Computed values

With transition-state theory on r²SCAN+rVV10, we obtain for the reaction C4H7O* + H2O → butanal + OH* at a full inhibitor layer of butanal (bound by butanal → C4H7O* + ½ H2; 5.6 per nm²) on bare TiN(100) (1.78 nm² cell, gas at 10 Pa) (remark: this method missed its lab check on layers' densities and losses; includes a rearrangement of the surface) an Arrhenius E$_{a}$ of the reaction from the adsorbed state at 250 °C of 0.61 eV, a log10 of the forward prefactor in s⁻¹ at 250 °C, with the adsorbed state as the initial state of 13.8 and a log10 k$_{fwd}$ (k$_{fwd}$ in s⁻¹, adsorbed reactant) at 250 °C of 7.9. With transition-state theory on optB88-vdW//r²SCAN+rVV10, we obtain for the reaction HfCl4 → HfCl3* + Cl* at a full inhibitor layer of 1-hexene (bound by BuCHCH2 → C6H11* + ½ H2; 2.7 per nm²), less one molecule per cell, on clean (111) facet of Cu (A = 1.48 nm², P = 10 Pa) (remark: not checked against measurements; the inhibitors move aside, over an unknown barrier; with estimated vibrations) an Arrhenius E$_{a}$ of the reaction from the adsorbed state at 250 °C of 0.25 eV, a log10 k$_{fwd}$ (k$_{fwd}$ in s⁻¹, adsorbed reactant) at 250 °C of 10.7, a log10(k$_{rev}$/s⁻¹) at 250 °C of 12.4 and a log10 of the gross forward rate per site in s⁻¹ at 250 °C, not corrected for the reverse reaction of 4.1. Calculations on the reaction [C8H18O3P]* + Mo(CO)6 → [C8H18O3P]Mo(CO)5* + CO at a full inhibitor layer of octylphosphonic acid (bound by OctPO3H2 + OH* → PC8H18O3* + H2O; 4.1 per nm²), less one molecule per cell, on OH-terminated amorphous SiO$_{2}$ (4.1 OH nm⁻²) (A = 1.45 nm², P = 10 Pa) with transition-state theory on optB88-vdW//r²SCAN+rVV10 (remark: not checked against measurements; an unconfirmed saddle; one patch of a glass that a learned potential made; the reference layer relaxed to a lower form; the slab has a lower form; with estimated vibrations) yield an Arrhenius E$_{a}$ of the reaction from the adsorbed state at 250 °C of 1.99 eV, a log10 k$_{fwd}$ (k$_{fwd}$ in s⁻¹, adsorbed reactant) at 250 °C of -7.1, a log10(k$_{rev}$/s⁻¹) at 250 °C of 9.6 and a log10 of the reaction probability per surface collision at 250 °C of -17.8. Calculations on the reaction [C8H17O3P]H* + MoCl5 → [C8H17O3P]MoCl4* + HCl at a full inhibitor layer of octylphosphonic acid (bound by OctPO3H2 → PC8H18O3* + ½ H2; 5.9 per nm²) on clean (110) facet of Mo (A = 1.54 nm², P = 10 Pa) with transition-state theory on r²SCAN+rVV10 (remark: not checked against measurements; from a constrained structure, not a true saddle; the adsorbed precursor is ionized, so this holds only at about one per cell; with estimated vibrations) yield an Arrhenius E$_{a}$ of the reaction from the adsorbed state at 400 °C of 7.76 eV, a log10 of the forward prefactor in s⁻¹ at 400 °C, with the adsorbed state as the initial state of 12.0 and a log10 k$_{fwd}$ (k$_{fwd}$ in s⁻¹, adsorbed reactant) at 400 °C of -46.1. Calculations on the reaction [C2H3O2]* + CoCp2 → C5H5* + [C2H3O2]Co(C5H5)* (CoCp2 = bis(cyclopentadienyl)cobalt) at a full inhibitor layer of acetic acid (bound by AcOH → C2H3O2* + ½ H2; 7.6 per nm²) on clean (0001) facet of Ru (A = 1.57 nm², P = 10 Pa) with transition-state theory on r²SCAN+rVV10 (remark: not checked against measurements; from a constrained structure, not a true saddle; with estimated vibrations) yield an Arrhenius E$_{a}$ of the reaction from the adsorbed state at 250 °C of 4.67 eV, a log10 of the forward prefactor in s⁻¹ at 250 °C, with the adsorbed state as the initial state of 11.7, a log10 k$_{fwd}$ (k$_{fwd}$ in s⁻¹, adsorbed reactant) at 250 °C of -33.3 and a log10 of the reaction probability per surface collision at 250 °C of -47.3. Calculations on the reaction HfCp(OMe)3 → C8H13HfO3* + H* (by C-H scission; HfCp(OMe)3 = (cyclopentadienyl)trimethoxohafnium) at a full inhibitor layer of butanethiol (bound by BuSH → C4H9S* + ½ H2; 6.1 per nm²) on bare W(110) (1.48 nm² cell, gas at 10 Pa) with transition-state theory on rev-vdW-DF2//r²SCAN+rVV10 (remark: not checked against measurements; from a constrained structure, not a true saddle; the inhibitors move aside, over an unknown barrier; with estimated vibrations) yield an Arrhenius E$_{a}$ of the reaction from the adsorbed state at 250 °C of 5.76 eV, a log10 k$_{fwd}$ (k$_{fwd}$ in s⁻¹, adsorbed reactant) at 250 °C of -48.4 and a log10 of the reaction probability per surface collision at 250 °C of -64.1. Calculations on the reaction MoO2Br* + H2 → MoHO2* + HBr on amorphous TiO$_{2}$ with 4.1 OH nm⁻² after the reaction O-H* + MoO$_{2}$Br$_{2}$ → O-MoO$_{2}$Br* + HBr (A = 1.46 nm², P = 10 Pa) with transition-state theory on ωB97M-V//r²SCAN+rVV10 (remark: not checked against measurements; one patch of a glass that a learned potential made; the precursor's own reaction is doubtful) yield an Arrhenius E$_{a}$ of the reaction from the adsorbed state at 250 °C of 1.34 eV, a log10 k$_{fwd}$ (k$_{fwd}$ in s⁻¹, adsorbed reactant) at 250 °C of -3.2, a log10(k$_{rev}$/s⁻¹) at 250 °C of 6.0, an Arrhenius activation energy for product desorption into the gas phase at 250 °C of 0.30 eV, a base-10 logarithm of the product desorption rate constant in s⁻¹ at 250 °C of 12.0 and a log10 of the reaction probability per surface collision at 250 °C of -15.5. With transition-state theory on rev-vdW-DF2//r²SCAN+rVV10, we obtain for the reaction O-[C3H9Si]* + MoO2Cl2 → O-MoO2Cl* + [C3H9Si]Cl at a full inhibitor layer of (dimethylamino)trimethylsilane (bound by SiMe3(NMe2) + H* → SiC3H9* + C2H7N; 3.1 per nm²) on HfO$_{2}$(-111) (monoclinic, hydroxylated, terminal OH 2.3/nm², bridging OH 2.3/nm²) (A = 1.31 nm², P = 10 Pa) (remark: not checked against measurements; an unconfirmed saddle; with estimated vibrations) an Arrhenius E$_{a}$ of the reaction from the adsorbed state at 400 °C of 0.95 eV, a log10 k$_{fwd}$ (k$_{fwd}$ in s⁻¹, adsorbed reactant) at 400 °C of 3.7, a log10(k$_{rev}$/s⁻¹) at 400 °C of 1.3 and a log10 of the reaction probability per surface collision at 400 °C of -11.7. Calculations on the reaction Si-H* + RuO4 → Si-(RuO4·H)* on Si(110) slab with one H adsorbed on each Si atom of the top layer (A = 1.25 nm², P = 10 Pa) with transition-state theory on r²SCAN+rVV10 (remark: this method missed its lab check on sticking probabilities; a lower path may exist; a lower, reacted state exists; an electron probably moves on adsorption) yield an Arrhenius E$_{a}$ of the reaction from the adsorbed state at 250 °C of 0.15 eV, a log10 of the forward prefactor in s⁻¹ at 250 °C, with the adsorbed state as the initial state of 11.9 and a log10 k$_{fwd}$ (k$_{fwd}$ in s⁻¹, adsorbed reactant) at 250 °C of 10.5. With transition-state theory on optB88-vdW//r²SCAN+rVV10, we obtain for the reaction MoOCl4 → MoOCl3* + Cl* on distorted cubic TaN(100), bare (A = 1.54 nm², P = 10 Pa) (remark: r2SCAN+rVV10 missed its lab check on sticking probabilities; a bond of the adsorbed molecule is much longer than in the gas; a structure isn't fully relaxed; its electronic state is in doubt; other bonds change too; the ideal slab's distortion is peculiar to this cell) an Arrhenius E$_{a}$ of the reaction from the adsorbed state at 250 °C of 0.37 eV and a log10 k$_{fwd}$ (k$_{fwd}$ in s⁻¹, adsorbed reactant) at 250 °C of 9.2.